Calculated properties

Ru3RhAl4 (#229)
functional: PET-OMat-S (machine-learned potential)
compression modulus: 194 GPa

Ga2NSb (P3m1)
functional: PBE+D3
remark: doubtful
average vF: 5.017 10⁵ m/s